antipolar orthorhombic (Pbca) ZrO2 doped with 6.25 cat.% Al, charge-compensated by oxygen vacancies on 1.56% of the O sites (Zr30Al2O63 SQS supercell, one configuration, matched to the polar phase's (111) plane at +3% biaxial strain, own lowest-energy orientation) was studied in HSE06 on r2SCAN+rVV10 geometries (remark: not checked against measurements), where its computed band gap E_g (counting any defect levels) equals 5.19 eV. an isolated neutral Na–Br atom pair (lowest-lying state found, measured from the free-atom dissociation limit) was studied in scalar-relativistic ωB97M-V (remark: not checked against measurements), where its pair interaction energy at an interatomic distance of 1.8 Å equals 0.096 eV and its pair interaction energy at an interatomic distance of 2 Å equals -2.294 eV. The reaction SiMe3(NMe2) → SiMe3* + NMe2* (opening one of the surface's Si-O bonds; SiMe3(NMe2) = (dimethylamino)trimethylsilane) on OCH3-covered SiO2(101) in the α-cristobalite phase with an areal density of 4.9 OCH3/nm² (in-plane cell area 1.63 nm²) was studied in HSE06-D3(BJ)//r2SCAN+rVV10 (remark: not checked against measurements), where its adsorbed-product state energy with respect to the isolated reactants (with annealing of the surface) equals 2.06 eV. Within TASK, a Si dangling bond (backed by three C) with N in place of the Si near the interface of Al2O3 on 4H-SiC(0001) (0.9 Å inside 4H-SiC from interface 1, Al2O3/4H-SiC on the (0001) Si face) (remark: one site in one model; one charge is only metastable; the same calculation in HSE06 missed its lab check) is found to have a (+2/+1) charge transition level above the VBM of 4H-SiC of -0.46 eV. a 5-layer stack of WS2 in AbA CaC BcB CbC BcB stacking (stacking order: bottom → top, anions: uppercase) was studied in DFT-LDA (remark: not checked against measurements), where its out-of-plane distance between the interfacial atomic planes of layers 1 and 2 from the bottom equals 2.936 Å, its out-of-plane distance between the interfacial atomic planes of layers 2 and 3 from the bottom equals 2.941 Å, its out-of-plane distance between the interfacial atomic planes of layers 3 and 4 from the bottom equals 2.953 Å and its out-of-plane distance between the interfacial atomic planes of layers 4 and 5 from the bottom equals 2.949 Å. Within HSE06 on r2SCAN geometries, a Ga atom (neighbours O at 1.86, 1.87, 1.88 and 1.89 Å; nearest metal Ga at 2.98 Å; 3.97 Å from the defect) at an O vacancy holding one H (charge 0; as H on metal; the missing O was bonded to 2 In, 1 Ga and 1 Zn; nearest metals In at 2.0 Å, In at 2.1 Å, In at 2.5 Å, Zn at 2.6 Å and Ga at 3.2 Å) in amorphous 3:1:1 indium-gallium-zinc oxide (remark: a learned potential made the glass; this form is never the stable one in HSE06) is found to have a s-projected atomic spin population (PAW sphere) of 0.003 electrons, a p-orbital spin population in the atom's PAW sphere of 0.004 electrons and a l = 2 spin population in the atom's PAW augmentation sphere of 0.001 electrons. wurtzite Al0.75Sc0.25N with Si on 6.25% of the cation sites and compensating vacancies on 2.08% of the cation sites ((0001) film at +1% biaxial strain, one quasi-random Al32Sc12Si3N48 cell, single domain) was studied in r²SCAN (remark: the same calculation in r2SCAN+rVV10 missed its lab check), where its d33,f along the film normal equals 11.00 pm/V. Mo(OH)Cl4 adsorbed on Mo(321) was studied in optB88-vdW//rev-vdW-DF2 (remark: the same calculation in rev-vdW-DF2 missed its lab check; some starts fell apart, so it may be short-lived), where its formation energy (reference phases: Mo(s), HCl(g), H2O(g), H2(g)) equals -7.65 eV. One Ne atom in amorphous-phase Al2O3 was studied in PBE0-D3(BJ) on r2SCAN+rVV10 geometries (remark: not checked against measurements; a learned potential made the glass), where its solution energy E_sol at the lowest-energy site (gas-phase reference, negative = bound, median over 5 simulation cells) equals 0.31 eV. Within PBEsol ΔSCF on r2SCAN+rVV10 geometries, a Si atom (bonded to 3 C and Cl) of intact adsorbed SiMe3Cl on surface-hydroxylated m-HfO2(-111) (2.3 OH_t and 2.3 OH_br per nm²) (coverage = 0.76/nm2) (remark: not checked against measurements; at best metastable, as a reacted form is lower) is found to have a core-level shift (CLS) of Si 2p3/2 relative to the Si atom with 3 C and one Cl as nearest neighbors in the free Me3SiCl molecule of -0.21 eV. YRuSi (yttrium ruthenium silicide) in Pnma (structure optimized with r2SCAN, axes chosen so that c > a > b) was studied in LAK + Boltzmann transport with a constant mean free path (remark: not checked against measurements), where its orbital magnetoresistance with the field perpendicular to the current (three-axis average, field × mean free path = 100 T nm) equals 1.3 %, its orbital magnetoresistance with the field perpendicular to the current (three-axis average, field × mean free path = 1000 T nm) equals 41 %, its longitudinal orbital magnetoresistance Δρ/ρ at Bℓ = 100 T nm, averaged over three axes equals 0.60 % and its longitudinal orbital magnetoresistance Δρ/ρ at Bℓ = 1000 T nm, averaged over three axes equals 15 %. Within B2GP-PLYP-D3(BJ)//ωB97X-D3(BJ), the electron-impact fragmentation of SbH2F gas into the cation SbH2⁺ and the atomic anion F⁻ (remark: not checked against measurements) is found to have a thermochemical threshold E_th(0 K) of 9.55 eV. AlMe2(OiPr) adsorbed on fluorinated β-Ga2O3(010), with 2.9 terminal F and 8.7 bridging F per nm² (coverage 0.73 per nm², reacted: split into AlC4H10O (on F and Ga) and CH3 (on Ga), 1 Al-C bond opened) was studied in RPBE-D3//r2SCAN+rVV10 (remark: not checked against measurements; counts from the monomer, though the vapour can be largely dimers; the surface is metastable, as it has a lower form; other products may be lower), where its reactive adsorption energy from the gas (negative if exothermic) equals -3.39 eV. interstitial Ga in amorphous SiO2 (charge state +1, averaged over the lowest-energy site in each cell) was studied in r²SCAN (remark: a learned potential made the glass), where its QTAIM charge of Ga equals 0.87 e and its total magnetic moment equals 0 μB. Within RPBE, the (122) twin boundary in C54-phase TiSi2 (cell setting with a < b < c) (remark: not checked against measurements) is found to have a W_sep (work of separation) of 2.25 J/m^2. The bound H–vacancy pair, with the vacancy on the Al site, in titanium aluminide in P4/mmm (H in 4-fold Ti coordination) was studied in r²SCAN (remark: run without spin, though r2SCAN would give the crystal moments), where its shortest hydrogen-titanium distance equals 2.01 Å and its off-center displacement of H from the vacancy at the nearest ideal Al site equals 1.47 Å. An In atom (with a share of the trapped electrons; neighbours O at 2.08, 2.10 and 2.15 Å; nearest metal In at 2.86 Å; 1.48 Å from the defect) at an O vacancy (charge 0; the missing O was bonded to 3 In; nearest metals In at 1.5 Å, In at 1.9 Å, In at 2.9 Å, In at 3.5 Å and In at 3.7 Å) in amorphous In-Ga-Zn oxide (In:Ga:Zn = 4:1:1) was studied in r2SCAN ΔSCF (remark: not checked against measurements; a learned potential made the glass; the structure isn't a minimum in HSE06), where its indium 3d core-level binding energy minus its mean value in the film without defects equals -0.47 eV. The etch step (*Si)3SiCl + HF(g) → (*Si)3SiF + HCl(g) (HF replacing Cl) on Si(111) surface with each topmost Si atom bonded to one Cl atom (A_cell = 1.15 nm²) was studied in HSE06-D3(BJ)//r2SCAN+rVV10 (remark: its k-points omit Γ, so the gap may be too wide), where its computed energy gap E_g of the thin slab with its surface states prior to the reaction equals 1.76 eV, its E_HOMO − E_vac of the slab before reaction equals -6.34 eV, its E_LUMO (slab, before reaction, vs. vacuum) equals -4.58 eV, its computed E_gap (thin slab, incl. surface states, TS) equals 1.76 eV, its computed band gap E_g of the thin slab after reaction (surface states included, any gas-phase product removed) equals 1.76 eV and its slab HOMO energy vs. vacuum after reaction, with any gas-phase product removed equals -6.42 eV. Within DFT-LDA, wurtzite GaN with Sc on 8.33% of the cation sites ((0001) film at -2% biaxial strain, one quasi-random Ga44Sc4N48 cell) (remark: not checked against measurements) is found to have a basal-plane static dielectric constant at fixed strain of 9.62 and a static dielectric constant parallel to c at constant strain, ε_∥^S of 10.87. Within LAK on r2SCAN geometries, an O atom (bonded to 2 In and 1 Zn; 2.64 Å from the defect) at an O vacancy (charge +2; the missing O was bonded to 2 In and 1 Ga; nearest metals In at 2.2 Å, Ga at 2.5 Å, In at 2.5 Å, Zn at 3.4 Å and In at 3.9 Å) in amorphous In-Ga-Zn oxide (In:Ga:Zn = 1:1:2) (remark: such values missed their lab check; a learned potential made the glass; includes a lasting rearrangement of the glass) is found to have a ¹⁷O NMR quadrupolar coupling parameter C_Q of 4.59 MHz. Within ωB97X-D3(BJ), gaseous Zr(OMe)2⁻ (doublet, anion of: dimethoxozirconium) is found to have a Zr Hirshfeld charge of -0.20 e, a net Hirshfeld charge per methoxo group of -0.40 e, an unpaired spin population on zirconium from Hirshfeld analysis of 1.01 and a Hirshfeld spin population per methoxide ligand of 0. Within HSE06 on r2SCAN geometries, an H atom (neighbours Ga at 1.66 Å (which has 3 O), Ga at 1.71 Å (4 O); nearest O at 2.46 and 2.63 Å) at an O vacancy holding one H (charge 0; as H on metal; the missing O was bonded to 3 Ga; nearest metals Ga at 1.8 Å, Ga at 1.9 Å, Ga at 2.2 Å, Ga at 3.3 Å and In at 3.9 Å) in amorphous indium-gallium oxide (1:5 In:Ga) (remark: a learned potential made the glass; the structure isn't a minimum in HSE06; this form is never the stable one in HSE06) is found to have a s-projected atomic spin population (PAW sphere) of 0.002 electrons. Within HSE, Hf0.5Zr0.5O2 with tungsten on 12.5% of its cation sites and charge-compensating vacancies on 6.25% of its cation sites, in the polar orthorhombic Pca2_1 phase (stress-free, one Zr14Hf12W4O64 SQS, monodomain, 1 = long axis, 3 = polarization direction with fluorite as the nonpolar reference) (remark: not checked against measurements; the polar phase is strongly distorted) is found to have an elastic modulus C44 of 57 GPa, an elastic modulus C55 of 31 GPa and an elastic modulus C66 of 74 GPa. Within optB88-vdW//rev-vdW-DF2, the reaction Ti(CH3CH(CH3)O)(NH2)* → Ti(CH3CH(CH3)O)(NH)* + H* on N/Ti-terminated TiN(100) (remark: the same calculation in rev-vdW-DF2 missed its lab check; the barrier may be too low, as DFT didn't follow the whole path) is found to have an activation energy from the adsorbed reactant of 0.85 eV. the gas-phase reaction GeMe3(tBu) → GeHMe3 + Me2C=CH2 was studied in transition-state theory on ωB97M(2)//PBE0-D3(BJ) (remark: not checked against measurements), where its base-10 logarithm of the high-pressure limiting rate constant (in s⁻¹) at 200 °C equals -31.3, its base-10 logarithm of the high-pressure limiting rate constant (in s⁻¹) at 300 °C equals -23.4 and its base-10 logarithm of the high-pressure limiting rate constant (in s⁻¹) at 400 °C equals -17.8. the sixth transition state in the aqueous cleavage of the Si-N bond of Si(NH2)2(OH)-NHSiH3 (a cluster model of silicon nitride) by H2F3⁻ (3 further explicit waters, etchant at 1 mol/L, associative path; at this point: Si-N breaks) was studied in B3LYP-D4/C-PCM, where its Si–N distance to the leaving group equals 2.657 Å and its magnitude of the imaginary wavenumber equals 114 cm⁻¹. The antiphase boundary with (110) as its boundary plane in aluminum nitride in F-43m (after a lateral shift from the ideal structure) was studied in r²SCAN, where its dilatation normal to the fault plane equals 0.145 Å. Within PBE0-D3(BJ)/SMD//B3LYP-D4 with 12 explicit outer waters, the one-electron reduction of [Co(C3H2O4)(H2O)4]⁺ to [Co(C3H2O4)(H2O)4] in aqueous solution (ligand, in any protonation state: malonate) (remark: the method's mean absolute error on like measurements is 0.19 V; a structure keeps a stray imaginary mode) is found to have a standard reduction potential on the SHE scale of 1.53 V. Ta adatom on a free-standing 1H-TaS2 monolayer with a V_S2 column vacancy (top and bottom S of the same column missing) was studied in rev-vdW-DF2 (remark: not checked against measurements), where its through-sheet diffusion barrier from where the atom lands equals 2.08 eV. Within PBE0-D3(BJ)/SMD//B3LYP-D4, the breaking of the silicon-silicon bond in Si(SiH3)2F-SiH3 (a molecular model of silicon) by liquid water (3 additional explicit water molecules, pure water, associative mechanism) (remark: this method missed its lab check; in ωB97M-V/SMD it lies below a neighboring minimum, so is no barrier from that side) is found to have a ΔG‡(TS1) relative to separated reactants (Si–O formation + 2 H transfers, 25 °C) of 68.4 kJ mol⁻¹. Within rev-vdW-DF2, AlH2F(a) → AlH2(a) + F(a) on the Ru(0001) facet (remark: this method missed its lab check) is found to have an activation energy from the adsorbed reactant of 1.93 eV and an E_a,app (from the gas-phase reactant) of -1.58 eV. Within LAK ΔSCF on r2SCAN geometries, a Hf atom (bonded to 7 O at 2.04 to 2.35 Å; 2.8 Å from the defect's centre; 3.5 Å into the amorphous HfO2 from the electrode's outer plane) at H on O's site (2.6 Å into the amorphous HfO2 from the electrode's outer plane) in a stack of amorphous HfO2 film with TiN(001) top and bottom electrodes and 5.2 × 10¹⁴ cm⁻² of extra oxygen (remark: atoms' shifts narrowly missed their lab check; one small model of the interface; the stack has a lower, rebuilt form; atoms move off their sites; a final state screened by an electron from the metal, up to 1 eV under the poorly screened one; the oxide's binding energies are probably too high) is found to have a Hf 4f binding-energy shift from gaseous HfF4 (Fermi-level reference for the solid, vacuum-level reference for the gas) of -8.14 eV.